Computed values

At the SevenNet-l3i5 (machine-learned potential) level, W$_{6}$MoRh (space group Cmmm) shows a mean atomic volume of 16 Å³ per atom.